Calculated properties

WC gives NbSiTa (space group P3m1) a calculated band-gap energy of 0.0 eV.
PBE0@PBE gives RbAg3Cl4 (space group Pm-3m) a calculated band-gap energy of 3.3 eV.